| compound | system | theory | remark | result |
|---|---|---|---|---|
| a-InGaZnO4 (low density, 4.75 g/cc) | O atom (bonded to 2 In and 1 Zn; 2.89 Å from the defect) at an O vacancy holding one H (charge -1; as H on metal; the missing O was bonded to 2 In and 1 Ga; nearest metals Ga at 1.6 Å, In at 2.3 Å, Ga at 3.3 Å, In at 3.6 Å and In at 3.7 Å) | r2SCAN | not checked against measurements; a learned potential made the glass; metals trap two of the electrons, and in HSE06 such forms are almost never as stable as charge +1; without the cell's charged background, about 0.2 eV higher per unit of positive charge; with the core hole its sign may differ | initial-state O 1s binding-energy shift (relative to its element's mean in the defect-free film) -0.02 eV; initial-state O 1s binding-energy shift (relative to the same atom without the defect) 0.21 eV |
| amorphous ternary oxide containing indium and zinc in a mole ratio of 1 to 1 | O atom (bonded to 3 In and 1 Zn; 3.31 Å from the defect) at an O vacancy holding one H (charge +1; as H on metal; the missing O was bonded to 4 In; nearest metals In at 2.1 Å, In at 2.2 Å, In at 2.8 Å, Zn at 3.2 Å and In at 3.2 Å) | r2SCAN | not checked against measurements; a learned potential made the glass; includes a lasting rearrangement of the glass; without the cell's charged background, about 0.2 eV higher per unit of positive charge; with the core hole its sign may differ | initial-state O 1s binding-energy shift (relative to its element's mean in the defect-free film) 0.21 eV; initial-state O 1s binding-energy shift (relative to the same atom without the defect) -0.04 eV |
| In-Ga-Zn oxide (amorphous, 1:4:1 metal atomic ratio) | O atom (bonded to 1 In and 2 Ga; 2.88 Å from the defect) at an O vacancy holding one H (charge +1; as H on metal; the missing O was bonded to 1 In and 2 Ga; nearest metals Ga at 1.9 Å, In at 2.5 Å, Ga at 2.9 Å, Ga at 2.9 Å and Ga at 3.3 Å) | r2SCAN | not checked against measurements; a learned potential made the glass; without the cell's charged background, about 0.2 eV higher per unit of positive charge; with the core hole its sign may differ | initial-state O 1s binding-energy shift (relative to its element's mean in the defect-free film) 0.08 eV; initial-state O 1s binding-energy shift (relative to the same atom without the defect) -0.11 eV |
| In-Ga-Zn oxide (amorphous, 1:1:4 metal atomic ratio) | O atom (bonded to 1 In and 3 Zn; 3.83 Å from the defect) at interstitial H (charge +1; as a hydroxyl; nearest metals Zn at 2.3 Å, Ga at 2.5 Å, Zn at 2.5 Å, In at 2.6 Å and Zn at 2.9 Å) | r2SCAN | not checked against measurements; a learned potential made the glass; includes a lasting rearrangement of the glass; without the cell's charged background, about 0.2 eV higher per unit of positive charge; with the core hole its sign may differ | initial-state O 1s binding-energy shift (relative to its element's mean in the defect-free film) 0.30 eV; initial-state O 1s binding-energy shift (relative to the same atom without the defect) -0.04 eV |
| amorphous ternary oxide containing indium and zinc in a mole ratio of 1 to 2 | O atom (of a hydroxyl; neighbours Zn at 2.00 Å (which has 4 O), In at 2.17 Å (6 O), In at 2.24 Å (6 O); H at 1.020 Å; 1.02 Å from the defect) at interstitial H (charge +1; as a hydroxyl; nearest metals Zn at 2.3 Å, Zn at 2.4 Å, In at 2.4 Å, Zn at 2.4 Å and In at 2.8 Å) | r2SCAN | not checked against measurements; a learned potential made the glass; without the cell's charged background, about 0.2 eV higher per unit of positive charge; with the core hole its sign may differ | initial-state O 1s binding-energy shift (relative to its element's mean in the defect-free film) 0.63 eV; initial-state O 1s binding-energy shift (relative to the same atom without the defect) 1.22 eV |
| amorphous In-Ga-Zn oxide (In:Ga:Zn = 1:3:2) | O atom (bonded to 1 In, 1 Ga and 1 Zn; to 1 In, 2 Ga and 1 Zn without the defect; 3.07 Å from the defect) at an O vacancy (charge +2; the missing O was bonded to 1 In, 1 Ga and 1 Zn; nearest metals Zn at 2.4 Å, In at 2.5 Å, Ga at 2.8 Å, Zn at 3.1 Å and Zn at 3.3 Å) | r2SCAN | not checked against measurements; a learned potential made the glass; without the cell's charged background, about 0.2 eV higher per unit of positive charge; with the core hole its sign may differ | initial-state O 1s binding-energy shift (relative to its element's mean in the defect-free film) -0.11 eV; initial-state O 1s binding-energy shift (relative to the same atom without the defect) -0.20 eV |
| amorphous In-Ga-Zn oxide (In:Ga:Zn = 2:1:2) | O atom (bonded to 1 In, 1 Ga and 2 Zn; 3.65 Å from the defect) at interstitial H (charge -1; as a hydroxyl; nearest metals Ga at 2.5 Å, Ga at 2.6 Å, Zn at 2.7 Å, Zn at 2.7 Å and Zn at 3.0 Å) | r2SCAN | not checked against measurements; a learned potential made the glass; it may ionize in a larger cell; metals trap two of the electrons, and in HSE06 such forms are almost never as stable as charge +1; includes a lasting rearrangement of the glass; without the cell's charged background, about 0.2 eV higher per unit of positive charge; with the core hole its sign may differ | initial-state O 1s binding-energy shift (relative to its element's mean in the defect-free film) 0.13 eV; initial-state O 1s binding-energy shift (relative to the same atom without the defect) -0.02 eV |
| Ga2O3 (amorphous) | O atom (bonded to 3 Ga; 3.43 Å from the defect) at interstitial H (charge +1; as a hydroxyl; nearest metals Ga at 2.3 Å, Ga at 2.6 Å, Ga at 2.7 Å, Ga at 2.8 Å and Ga at 2.9 Å) | r2SCAN | not checked against measurements; a learned potential made the glass; includes a lasting rearrangement of the glass; without the cell's charged background, about 0.2 eV higher per unit of positive charge; with the core hole its sign may differ | initial-state O 1s binding-energy shift (relative to its element's mean in the defect-free film) 0.20 eV; initial-state O 1s binding-energy shift (relative to the same atom without the defect) 0.17 eV |
| amorphous ternary oxide containing gallium and zinc in a mole ratio of 1 to 1 | O atom (bonded to 3 Ga; 3.46 Å from the defect) at interstitial H (charge +1; as a hydroxyl; nearest metals Ga at 2.3 Å, Zn at 2.3 Å, Ga at 2.4 Å, Ga at 2.6 Å and Zn at 2.8 Å) | r2SCAN | not checked against measurements; a learned potential made the glass; without the cell's charged background, about 0.2 eV higher per unit of positive charge; with the core hole its sign may differ | initial-state O 1s binding-energy shift (relative to its element's mean in the defect-free film) 1.05 eV; initial-state O 1s binding-energy shift (relative to the same atom without the defect) 0.18 eV |
| amorphous In-Ga-Zn oxide (In:Ga:Zn = 2:2:1) | O atom (bonded to 3 In and 1 Zn; 3.16 Å from the defect) at interstitial H (charge +1; as a hydroxyl; nearest metals Ga at 2.4 Å, In at 2.6 Å, In at 2.7 Å, In at 3.0 Å and Ga at 3.3 Å) | r2SCAN | not checked against measurements; a learned potential made the glass; includes a lasting rearrangement of the glass; without the cell's charged background, about 0.2 eV higher per unit of positive charge; with the core hole its sign may differ | initial-state O 1s binding-energy shift (relative to its element's mean in the defect-free film) 0.18 eV; initial-state O 1s binding-energy shift (relative to the same atom without the defect) 0.02 eV |
| non-crystalline Al2O3 layer over a non-crystalline InGaZn4O7 underlayer | model's only O atom bonded to one Al, one Ga, one In and one Zn in the amorphous InGaZn4O7 in a stack | PBEsol on HSE06 geometries | atoms' shifts narrowly missed their lab check; one small model of the interface | initial-state O 1s binding-energy shift (relative to the mean line inside the amorphous InGaZn4O7) 0.01 eV |
| amorphous In2O3 | O atom (bonded to 4 In; 3.08 Å from the defect) at an O vacancy (charge +2; the missing O was bonded to 3 In; nearest metals In at 2.1 Å, In at 2.1 Å, In at 2.3 Å, In at 3.5 Å and In at 3.6 Å) | r2SCAN | not checked against measurements; a learned potential made the glass; includes a lasting rearrangement of the glass; without the cell's charged background, about 0.2 eV higher per unit of positive charge; with the core hole its sign may differ | initial-state O 1s binding-energy shift (relative to its element's mean in the defect-free film) 0.36 eV; initial-state O 1s binding-energy shift (relative to the same atom without the defect) 0.25 eV |
| In-Ga-Zn oxide (amorphous, 10:1:1 metal atomic ratio) | O atom (bonded to 2 In and 1 Zn; to 3 In and 1 Zn without the defect; 2.30 Å from the defect) at an O vacancy (charge +2; the missing O was bonded to 3 In and 1 Zn; nearest metals In at 2.5 Å, In at 2.5 Å, In at 2.6 Å, Zn at 2.7 Å and In at 3.3 Å) | r2SCAN | not checked against measurements; a learned potential made the glass; without the cell's charged background, about 0.2 eV higher per unit of positive charge; with the core hole its sign may differ | initial-state O 1s binding-energy shift (relative to its element's mean in the defect-free film) 0.19 eV; initial-state O 1s binding-energy shift (relative to the same atom without the defect) 0.08 eV |
| amorphous In-Ga-Zn oxide (In:Ga:Zn = 1:2:1) | O atom (bonded to 2 In, 1 Ga and 1 Zn; to 2 In and 1 Ga without the defect; 3.93 Å from the defect) at an O vacancy holding two H (charge +2; as one H on metal and a hydroxyl; the missing O was bonded to 2 In, 1 Ga and 1 Zn; nearest metals Zn at 2.0 Å, Ga at 2.1 Å, In at 2.5 Å, In at 2.9 Å and Ga at 3.2 Å) | r2SCAN | not checked against measurements; a learned potential made the glass; without the cell's charged background, about 0.2 eV higher per unit of positive charge; with the core hole its sign may differ | initial-state O 1s binding-energy shift (relative to its element's mean in the defect-free film) -0.26 eV; initial-state O 1s binding-energy shift (relative to the same atom without the defect) 0.02 eV |
| amorphous In-Zn oxide (In:Zn = 1:3) | O atom (bonded to 1 In and 3 Zn; 3.56 Å from the defect) at interstitial H (charge +1; as a hydroxyl; nearest metals Zn at 2.3 Å, Zn at 2.4 Å, Zn at 2.4 Å, Zn at 2.6 Å and Zn at 2.6 Å) | r2SCAN | not checked against measurements; a learned potential made the glass; without the cell's charged background, about 0.2 eV higher per unit of positive charge; with the core hole its sign may differ | initial-state O 1s binding-energy shift (relative to its element's mean in the defect-free film) 0.12 eV; initial-state O 1s binding-energy shift (relative to the same atom without the defect) 0.04 eV |
| In-Ga-Zn oxide (amorphous, 2:1:1 metal atomic ratio) | O atom (bonded to 1 In, 1 Ga and 1 Zn; 3.36 Å from the defect) at an O vacancy (charge 0; the missing O was bonded to 1 Ga and 2 Zn; nearest metals Ga at 1.6 Å, Zn at 1.6 Å, Zn at 2.8 Å, Zn at 3.0 Å and Zn at 3.3 Å) | r2SCAN | not checked against measurements; a learned potential made the glass; with the core hole its sign may differ | initial-state O 1s binding-energy shift (relative to its element's mean in the defect-free film) -0.30 eV; initial-state O 1s binding-energy shift (relative to the same atom without the defect) -0.04 eV |
| amorphous In-Zn oxide (In:Zn = 2:1) | O atom (bonded to 3 In; 3.06 Å from the defect) at interstitial H (charge -1; as a hydroxyl; nearest metals In at 2.5 Å, In at 2.8 Å, In at 2.8 Å, In at 3.1 Å and In at 3.4 Å) | r2SCAN | not checked against measurements; a learned potential made the glass; metals trap two of the electrons, and in HSE06 such forms are almost never as stable as charge +1; includes a lasting rearrangement of the glass; without the cell's charged background, about 0.2 eV higher per unit of positive charge; with the core hole its sign may differ | initial-state O 1s binding-energy shift (relative to its element's mean in the defect-free film) -0.20 eV; initial-state O 1s binding-energy shift (relative to the same atom without the defect) 0.01 eV |
| In-Ga-Zn oxide (amorphous, 3:1:1 metal atomic ratio) | O atom (bonded to 1 In, 1 Ga and 1 Zn; 3.30 Å from the defect) at an O vacancy (charge 0; the missing O was bonded to 2 In and 2 Zn; nearest metals In at 1.8 Å, Zn at 2.0 Å, Zn at 2.1 Å, In at 2.4 Å and Zn at 3.2 Å) | r2SCAN | not checked against measurements; a learned potential made the glass; with the core hole its sign may differ | initial-state O 1s binding-energy shift (relative to its element's mean in the defect-free film) 0.01 eV; initial-state O 1s binding-energy shift (relative to the same atom without the defect) -0.22 eV |
| In-Ga-Zn oxide (amorphous, 3:1:2 metal atomic ratio) | O atom (neighbours Zn at 2.00 Å (which has 4 O), Zn at 2.00 Å (4 O), Ga at 2.09 Å (5 O), In at 2.16 Å (6 O)), quenched, defect-free, sample ID 1 | r2SCAN | not checked against measurements; a learned potential made the glass | initial-state O 1s binding-energy shift (relative to its element's mean in the defect-free film) -0.14 eV |
| amorphous In-Ga-Zn oxide (In:Ga:Zn = 2:1:3) | O atom (bonded to 2 In and 1 Ga; 3.01 Å from the defect) at interstitial H (charge +1; as a hydroxyl; nearest metals Zn at 2.5 Å, Zn at 2.5 Å, In at 2.7 Å, Zn at 2.7 Å and In at 3.0 Å) | r2SCAN | not checked against measurements; a learned potential made the glass; without the cell's charged background, about 0.2 eV higher per unit of positive charge; with the core hole its sign may differ | initial-state O 1s binding-energy shift (relative to its element's mean in the defect-free film) -0.27 eV; initial-state O 1s binding-energy shift (relative to the same atom without the defect) -0.40 eV |
| In-Ga-Zn oxide (amorphous, 1:3:6 metal atomic ratio) | O atom (bonded to 1 Ga and 2 Zn; 3.48 Å from the defect) at an O vacancy (charge +2; the missing O was bonded to 1 Ga and 3 Zn; nearest metals Zn at 2.1 Å, Ga at 2.3 Å, Zn at 2.5 Å, Zn at 2.6 Å and Zn at 3.1 Å) | r2SCAN | not checked against measurements; a learned potential made the glass; includes a lasting rearrangement of the glass; without the cell's charged background, about 0.2 eV higher per unit of positive charge; with the core hole its sign may differ | initial-state O 1s binding-energy shift (relative to its element's mean in the defect-free film) 0.27 eV; initial-state O 1s binding-energy shift (relative to the same atom without the defect) 0.25 eV |
| amorphous ternary oxide containing indium and gallium in a mole ratio of 1 to 1 | O atom (bonded to 3 Ga; 2.83 Å from the defect) at an O vacancy holding one H (charge -1; as H on metal; the missing O was bonded to 2 In and 1 Ga; nearest metals Ga at 1.7 Å, In at 2.3 Å, In at 2.4 Å, Ga at 3.1 Å and In at 3.2 Å) | r2SCAN | not checked against measurements; a learned potential made the glass; metals trap two of the electrons, and in HSE06 such forms are almost never as stable as charge +1; without the cell's charged background, about 0.2 eV higher per unit of positive charge; with the core hole its sign may differ | initial-state O 1s binding-energy shift (relative to its element's mean in the defect-free film) 0.77 eV; initial-state O 1s binding-energy shift (relative to the same atom without the defect) -0.08 eV |
| amorphous In-Ga oxide (In:Ga = 3:1) | O atom (bonded to 4 In; 3.40 Å from the defect) at an O vacancy (charge 0; the missing O was bonded to 3 In; nearest metals In at 1.8 Å, In at 2.2 Å, In at 2.3 Å, In at 2.8 Å and Ga at 3.8 Å) | r2SCAN | not checked against measurements; a learned potential made the glass; with the core hole its sign may differ | initial-state O 1s binding-energy shift (relative to its element's mean in the defect-free film) 0.19 eV; initial-state O 1s binding-energy shift (relative to the same atom without the defect) 0.08 eV |
| amorphous ternary oxide containing gallium and zinc in a mole ratio of 1 to 5 | O atom (bonded to 4 Zn; 3.25 Å from the defect) at interstitial H (charge -1; as a hydroxyl; nearest metals Zn at 2.4 Å, Zn at 2.4 Å, Zn at 2.6 Å, Zn at 2.6 Å and Zn at 3.3 Å) | r2SCAN | not checked against measurements; a learned potential made the glass; it may ionize in a larger cell; metals trap two of the electrons, and in HSE06 such forms are almost never as stable as charge +1; includes a lasting rearrangement of the glass; without the cell's charged background, about 0.2 eV higher per unit of positive charge; with the core hole its sign may differ | initial-state O 1s binding-energy shift (relative to its element's mean in the defect-free film) -0.34 eV; initial-state O 1s binding-energy shift (relative to the same atom without the defect) -0.43 eV |